Formula  Case  Theory  Remark  Result
interstitial-type O defect near the boundary of non-crystalline HfO$_2$ on non-crystalline InGa$_3$Zn$_2$O$_8$  3.1 Å into amorphous HfO$_2$ from interface 1, bonded to 1 Hf + 2 O at charge +2 and to 4 Hf at charge -2, E$_F$ at the VBM of amorphous InGa$_3$Zn$_2$O$_8$, relative to O$_2$ molecules  r²SCAN  one site in one model; the defect moves or rebonds away from this site; not checked against measurements  formation energy (q = +1) -0.28 eV; formation energy (q = 0) 0.59 eV
boron adatom on boron-precovered molybdenum (321) (16.2 × 10¹⁴ preadsorbed atoms/cm²)  cell cross-section 1.11 nm^2  r²SCAN+rVV10//rev-vdW-DF2  the same calculation in rev-vdW-DF2 missed its lab check on clean surfaces; the search may have missed a lower arrangement of the layer  energy of formation from BH$_3$(g) and H$_2$(g) -1.09 eV; change in adsorption energy relative to the clean surface (positive = weaker binding) 0.34 eV
CH3CHCH adsorbed on Al/Cu-terminated η2-CuAl(001) (axes b < c < a)  -  optB88-vdW//rev-vdW-DF2  the same calculation in rev-vdW-DF2 missed its lab check  energy of formation from CH$_4$(g) and H$_2$(g) 2.37 eV
Ni(C$_2$H$_4$)Cl* on Al-terminated Ni$_2$Al$_3$(10$\bar{1}$1)  -  r²SCAN+rVV10//rev-vdW-DF2  the same calculation in rev-vdW-DF2 missed its lab check; a bond is so stretched that an adsorbate may be little more than its pieces  ΔE$_{form}$ (ref. Ni(s), CH$_4$(g), HCl(g), H$_2$(g)) -1.03 eV
interstitial O near the interface of orthorhombic Hf0.5Zr0.5O2(100) on amorphous SiO2  0.8 Å into the amorphous SiO2 from interface 2, bonded to 1 O + 1 Si at charge +2, bonded to 1 Hf + 2 Si at charge -2, Fermi level at the VBM of orthorhombic Hf0.5Zr0.5O2, against O2 molecules  HSE  one site in one model; not checked against measurements  formation energy (q = +1) -0.93 eV; formation energy (q = 0) 0.55 eV; formation energy (q = -1) 3.91 eV
CH3CHOH adsorbed on Ru(0001) precovered with 2.9 PF3 per nm²  1.02 nm² cell  r²SCAN+rVV10//rev-vdW-DF2  the same calculation in rev-vdW-DF2 missed its lab check on clean surfaces  ΔE$_{form}$ with CH$_4$, H$_2$O and H$_2$ gases as the energy reference 1.21 eV; change in adsorption energy relative to the clean surface (positive = weaker binding) -0.03 eV
hydrogen adatom on Al-terminated RuAl(100) bearing 20.5 preadsorbed hydrogen atoms per square nanometre  cell cross-section 1.07 nm^2  r²SCAN+rVV10//rev-vdW-DF2  the same calculation in rev-vdW-DF2 missed its lab check on clean surfaces  E$_f$ [reference species: H$_2$(g)] 0.03 eV; change in adsorption energy relative to the clean surface (positive = weaker binding) 0.13 eV
SiHI$_2$ on Si-terminated Mo$_3$Si(110) with 4.4 Cl atoms per nm² preadsorbed  cell cross-section 1.35 nm^2  optB88-vdW//rev-vdW-DF2  the same calculation in rev-vdW-DF2 missed its lab check on clean surfaces; the layer rearranges into a higher form than its reference, and a lower one may exist  ΔE$_{form}$ with HI, SiH$_4$ and H$_2$ gases as the energy reference -3.46 eV
substitutional Cl at the O site in a-InGaZnO with In:Ga:Zn = 1:1:2  mean over sites, Fermi level at the conduction band minimum, against ½Cl$_2$ and ½O$_2$  r²SCAN  a learned potential made the glass; not checked against measurements  defect formation energy, q = +1 1.11 eV
F_i in a-In-Ga-Zn-O (In:Ga:Zn = 2:2:1)  site where it relaxes to a fluoride ion in the -1 charge state, d(F–Zn) = 2.00 Å, d(F–In) = 2.23, 2.30 Å, E$_F$ = E$_C$, μ_F = ½E(F$_2$)  DD-PBE0  a learned potential made the glass; not checked against measurements; one site in one model  defect formation energy, q = -1 -4.31 eV
CCCHC(C)O adsorbed on Rh(100)  -  rev-vdW-DF2  this method missed its lab check  ΔE$_{form}$ with CH$_4$, H$_2$O and H$_2$ gases as the energy reference 6.25 eV
interstitial H near the interface of amorphous Al2O3 on amorphous SiO2  4.3 Å into the amorphous SiO2 from interface 2, bonded to 1 O at charge +1, bonded to 1 Si at charge -1, Fermi level at the VBM of amorphous Al2O3, against H2 molecules  r²SCAN  one site in one model; its depth differs with its charge; not checked against measurements  formation energy (q = +1) -1.74 eV
O-site vacancy in amorphous quaternary In–Si–Zn–O, In:Si:Zn = 3:1:2  mean over sites, E$_F$ = E$_c$, versus ½O$_2$  HSE06 (relaxed in HSE06)  a learned potential made the glass; not checked against measurements; some of its traps are shallow in r2SCAN, and may ionise in a larger cell  defect formation energy, q = 0 3.43 eV
H interstitial near the SiO$_2$/4H-SiC(1$\bar{1}$00) interface  1.8 Å into the amorphous SiO2 from interface 2, bonded to 1 O at charge +1, bonded to 1 C at charge -1, Fermi level at the VBM of 4H-SiC, against H2 molecules  HSE  one site in one model; not converged with the cell's size; its depth differs with its charge; not checked against measurements  formation energy (q = -1) 0.93 eV
interstitially incorporated H close to where an amorphous HfO$_2$ film meets a single layer of MoS$_2$  0.5 Å into the amorphous HfO2 from interface 2, bonded to 1 O at charge +1, bonded to 1 Hf at charge -1, Fermi level at the VBM of monolayer MoS2, against H2 molecules  HSE06+D3(BJ)  one site in one model; not checked against measurements  formation energy (q = +1) -2.87 eV; formation energy (q = -1) 3.40 eV
SiCH3 adsorbed on the Si-terminated TaSi2(10-12) surface precovered with 11.8 Si atoms/nm²  A = 1.53 nm²  rev-vdW-DF2  this method missed its lab check on clean surfaces; the surface itself rearranges  ΔE$_{form}$ with CH$_4$, SiH$_4$ and H$_2$ gases as the energy reference -0.24 eV; change in adsorption energy relative to the clean surface (positive = weaker binding) 0.34 eV
COH/Ir(100)  -  optB88-vdW//rev-vdW-DF2  the same calculation in rev-vdW-DF2 missed its lab check  ΔE$_{form}$ with CH$_4$, H$_2$O and H$_2$ gases as the energy reference 0.79 eV
amorphous In-Zn-O (In:Zn = 1:5) containing one interstitial O$_2$ molecule  at a site beside a void where it rests at charge 0 as a triplet O$_2$ molecule, O–Zn bonds of 2.26 Å and 2.24 Å, Fermi level at the conduction band minimum, against O$_2$ gas  HSE  a learned potential made the glass; not checked against measurements, and a related check on crystals missed; without dispersion; one site in one model  defect formation energy, q = -1 0.36 eV; defect formation energy, q = -2 0.11 eV
an O vacancy near the interface of amorphous Y2O3 on amorphous SiO2  2.7 Å into the amorphous Y2O3 from interface 1, at a site bonded to 4 Y, Fermi level at the VBM of amorphous Y2O3, against O2 molecules  r²SCAN  one site in one model; the defect moves or rebonds away from this site; a lower structure may be missing; not checked against measurements  formation energy (q = +2) 0.03 eV
SiHCl2 adsorbed on Ru/Si-terminated CsCl-type RuSi(110) precovered with 3.1 PF3 per nm²  cell cross-section 0.97 nm^2  optB88-vdW//rev-vdW-DF2  the same calculation in rev-vdW-DF2 missed its lab check on clean surfaces  ΔE$_{form}$ with HCl, SiH$_4$ and H$_2$ gases as the energy reference -2.92 eV; change in adsorption energy relative to the clean surface (positive = weaker binding) 0.13 eV
CH$_3$CC on Al/Ni-terminated NiAl(110) in the presence of preadsorbed Al(CH$_3$) (5.3 × 10¹⁴ cm⁻²)  cell cross-section 0.94 nm^2  RPBE//rev-vdW-DF2  the same calculation in rev-vdW-DF2 missed its lab check on clean surfaces  energy of formation from CH$_4$(g) and H$_2$(g) 4.83 eV; change in adsorption energy relative to the clean surface (positive = weaker binding) 0.31 eV
H interstitial near the SiO$_2$/GaN(1$\bar{1}$00) interface  0.1 Å into the amorphous SiO2 from interface 1, bonded to 1 O at charge +1, bonded to 1 Si at charge -1, Fermi level at the VBM of GaN, against H2 molecules  r²SCAN  one site in one model; the H stays a proton, with its electrons on the stack's own atoms; not checked against measurements  formation energy (q = 0) 0.81 eV
SiH$_2$Cl on Ni/Si-terminated NiSi(111) in the presence of preadsorbed CO (8.6 × 10¹⁴ cm⁻²)  cell cross-section 1.16 nm^2  rev-vdW-DF2  this method missed its lab check on clean surfaces; the layer rearranges into a higher form than its reference, and a lower one may exist  ΔE$_{form}$ with SiH$_4$, HCl and H$_2$ gases as the energy reference -1.08 eV; change in adsorption energy relative to the clean surface (positive = weaker binding) 0.68 eV
interstitial H atom close to the interface of HfO$_2$/SiO$_2$ with Si$_{0.75}$Ge$_{0.25}$(001) pseudomorphically strained to Si  0.3 Å into the amorphous SiO2 from interface 4, the lower (001) face of Si0.75Ge0.25 against SiO2, bonded to 1 O at charge +1, bonded to 1 Si at charge -1, Fermi level at the VBM of Si0.75Ge0.25, against H2 molecules  HSE  one site in one model; its depth differs with its charge; not checked against measurements  formation energy (q = +1) 0.20 eV
O vacancy in the vicinity of the a-SiO$_2$/a-La$_2$O$_3$ interface  interface 1, depth 1.6 Å into a-SiO$_2$, first shell of 2 Si, Fermi energy at the a-La$_2$O$_3$ VBM, molecular O$_2$ as reference  HSE  one site in one model; a nearby site is lower; a lower state of another sort isn't counted; not checked against measurements  formation energy (q = +1) 4.81 eV
Si-terminated HfSi(210) slab with COH adsorbed (bulk axes b < c < a)  -  rev-vdW-DF2  this method missed its lab check  ΔE$_{form}$ with CH$_4$, H$_2$O and H$_2$ gases as the energy reference 1.82 eV
SiH$_3$SiHSiH$_3$/IrSi(011) (b < a < c setting, Si-terminated) with 8.9 Cl/nm² preadsorbed  cell cross-section 1.57 nm^2  rev-vdW-DF2  this method missed its lab check on clean surfaces; the layer rearranges into a higher form than its reference, and a lower one may exist  energy of formation from SiH$_4$(g) and H$_2$(g) -0.52 eV
O_i in a-In-Ga-Zn-O (In:Ga:Zn = 2:1:1)  at a site where it rests at charge 0 as a peroxide ion, with O bonded to In at 2.18 Å, Ga at 2.19 Å, In at 2.24 Å, and O bonded to In at 2.11 Å, Fermi level at the conduction band minimum, against ½O2  DD-PBE0  a learned potential made the glass; not checked against measurements, and a related check on crystals missed; a single hole may be bound too weakly; one site in one model; a lower form of another sort isn't counted  defect formation energy, q = -1 0.43 eV
In_Si near the a-SiO$_2$/a-InGaZnO$_4$ interface  5.8 Å into the amorphous SiO2 from interface 2, at a site bonded to 4 O, Fermi level at the VBM of amorphous InGaZnO4, against tetragonal In and Si  HSE  one site in one model; a hybrid's energy for a metal is a doubtful reference; not checked against measurements  formation energy (q = 0) 7.81 eV; formation energy (q = -1) 8.76 eV
fluorine substituting for oxygen in amorphous gallium zinc oxide with Ga:Zn = 5:1  mean over sites, Fermi level at the conduction band minimum, against ½F$_2$ and ½O$_2$  r²SCAN  a learned potential made the glass; not checked against measurements  defect formation energy, q = +1 -0.17 eV; defect formation energy, q = -1 0.48 eV
vacant In site near the interface of HfO$_2$ with In-terminated InAs(001)  3.5 Å into the InAs from interface 2, the lower cation-terminated (001) face of InAs against HfO2, at a site bonded to 4 As, Fermi level at the VBM of InAs, against tetragonal In  HSE  one site in one model; a nearby site is lower; a lower state of another sort isn't counted; a hybrid's energy for a metal is a doubtful reference; not checked against measurements  formation energy (q = -3) 4.61 eV
an O vacancy near the interface of orthorhombic HfO2(100) on amorphous Al2O3  3.9 Å into the amorphous Al2O3 from interface 2, at a site bonded to 3 Al, Fermi level at the VBM of orthorhombic HfO2, against O2 molecules  HISS  one site in one model; not checked against measurements  formation energy (q = +1) 2.68 eV; formation energy (q = 0) 6.91 eV